Simulation summary

According to r2SCAN+rVV10, Ca/Zr co-doped rocksalt GaN with 4.17% Ca and 4.17% Zr on the cation sites (zero stress, one Ga44Ca2Zr2N48 special quasirandom structure (SQS)) has a volume per cation of 19.36 Å3.

According to r2SCAN+rVV10, polar orthorhombic HfO2 (space group Pca2_1) with 6.25% of the cations replaced by Gd and 6.25% by Ta (zero stress, one Hf28Gd2Ta2O64 SQS supercell, best unconstrained minimum-energy path found for switching 32 f.u.) (remark: 4f levels left out) has a transition-state cell volume normalised by the number of cation sites of 33.16 Å3 and a computed band-gap energy (at the transition state) of 4.16 eV.

According to r2SCAN+rVV10, t-phase Hf0.5Zr0.5O2 (P42/nmc) with 3.12% Sr (cation-site basis) and 1.56% compensating O vacancies (O-site basis) (εxx = εyy = +1% referred to the polar phase's (111) plane, this phase's own lowest-energy orientation, one SQS realization, Zr16Hf15SrO63) (remark: the tetragonal cell is distorted, and is tetragonal only on average) has a volume per cation of 33.72 Å3 and an in-plane film stress, averaged over the two in-plane directions (tensile > 0) of 1.2 GPa.

At the r2SCAN+rVV10 level, polar orthorhombic HfO2 (space group Pca2_1) with 12.5% of the cations replaced by Ga and 12.5% by Nb (zero stress, one Hf24Ga4Nb4O64 SQS supercell, best unconstrained minimum-energy path found for switching 32 f.u.) (remark: the saddle is unconfirmed) shows a transition-state cell volume normalised by the number of cation sites of 33.01 Å3 and a computed band-gap energy (at the transition state) of 3.69 eV.

According to r2SCAN+rVV10, polar orthorhombic (Pca21) ZrO2 with Si on 3.12% of the cation sites (stress-free, one quasi-random Zr31SiO64 cell, uniform polarization reversal with the polar and spacer layers swapping roles) has a transition-state cell volume normalised by the number of cation sites of 33.95 Å3 and a computed band-gap energy (at the transition state) of 4.54 eV.

At the r2SCAN+rVV10 level, carbon-doped Hf0.5Zr0.5O2, orthorhombic, space group Pbcn (No. 60), 6.25% cation-site doping (zero stress, one Hf15Zr15C2O64 special quasirandom structure (SQS)) shows a volume per cation of 36.54 Å3.

At the r2SCAN+rVV10 level, t-phase Hf0.5Zr0.5O2 (P42/nmc) with 6.25% Y (cation-site basis) and 1.56% compensating O vacancies (O-site basis) (εxx = εyy = -2% referred to the polar phase's (001) plane, this phase's own lowest-energy orientation, one SQS realization, Hf15Zr15Y2O63) shows a volume per cation of 32.76 Å3 and an in-plane film stress, averaged over the two in-plane directions (tensile > 0) of -6.8 GPa.

At the r2SCAN+rVV10 level, Ga-doped layered hexagonal Al0.67Sc0.33N (16.7% of cation sites, layers held flat) (epitaxial constraint: wurtzite-phase (0001), biaxial strain 0%, single quasirandom configuration, Al24Sc16Ga8N48) shows a volume per cation of 21.17 Å3, an axial ratio c/a of 1.399 and an in-plane film stress, averaged over the two in-plane directions (tensile > 0) of -24.3 GPa.

According to r2SCAN+rVV10, polar orthorhombic (Pca21) Hf0.5Zr0.5O2 with Sc on 12.5% of the cation sites and Ta on 12.5% of the cation sites (stress-free, one quasi-random Hf12Zr12Sc4Ta4O64 cell) has a volume per cation of 33.02 Å3 and a d_polar, anion average, referenced to fluorite sites of 0.285 Å.

At the r2SCAN+rVV10 level, Hf0.5Zr0.5O2:Sc (6.25 cat%) in the monoclinic P21/c phase with compensating V_O on 1.56% of sites (εxx = εyy = +1% referred to the polar phase's (111) plane, this phase's own lowest-energy orientation, one SQS realization, Hf15Zr15Sc2O63) shows a volume per cation of 33.10 Å3 and an in-plane film stress, averaged over the two in-plane directions (tensile > 0) of -5.4 GPa.

At the r2SCAN+rVV10 level, germanium-doped tetragonal-phase Hf0.5Zr0.5O2 (P42/nmc), doping level 6.25% of cation sites (εxx = εyy = -3% referred to the polar phase's (001) plane, this phase's own lowest-energy orientation, one SQS realization, Hf15Zr15Ge2O64) (remark: the tetragonal cell is distorted, and is tetragonal only on average) shows a volume per cation of 32.85 Å3 and an in-plane film stress, averaged over the two in-plane directions (tensile > 0) of -8.2 GPa.

At the r2SCAN+rVV10 level, polar orthorhombic (Pca21) HfO2 with Al on 3.12% of the cation sites, Sc on 3.12% of the cation sites and compensating vacancies on 1.56% of the O sites (stress-free, one quasi-random Hf30AlScO63 cell) shows a volume per cation of 32.96 Å3 and a d_polar, anion average, referenced to fluorite sites of 0.270 Å.

According to r2SCAN+rVV10, polar Pca2₁ HfO2 containing Er on 6.25% of cation sites together with compensating O-site vacancies on 1.56% of O sites ((001) film, 0% biaxial strain, one Hf30Er2O63 SQS) has a volume per cation of 33.45 Å3, a d_polar, anion average, referenced to fluorite sites of 0.273 Å and an in-plane film stress, averaged over the two in-plane directions (tensile > 0) of 0.0 GPa.

According to r2SCAN+rVV10, w-AlN:Gd with Gd at 33.3% of cation sites (zero stress, one Al32Gd16N48 special quasirandom structure (SQS)) has a volume per cation of 25.44 Å3, an axial ratio c/a of 1.563 and a ⟨u⟩ of 0.3894.

At the r2SCAN+rVV10 level, w-Al0.67Sc0.33N:B with B at 16.7% of cation sites ((0001) film, -1% biaxial strain, one Al24Sc16B8N48 SQS) shows a volume per cation of 21.54 Å3, an axial ratio c/a of 1.538, a ⟨u⟩ of 0.4037 and an in-plane film stress, averaged over the two in-plane directions (tensile > 0) of -3.1 GPa.

At the r2SCAN+rVV10 level, polar orthorhombic ZrO2 (space group Pca2_1) with 6.25% of the cations replaced by Y and 6.25% by Ta (Zr28Y2Ta2O64 SQS (one configuration), (001) film strained biaxially by 0%, collective polarization reversal, o-t-o path) shows a transition-state cell volume normalised by the number of cation sites of 34.12 Å3 and a computed band-gap energy (at the transition state) of 4.34 eV.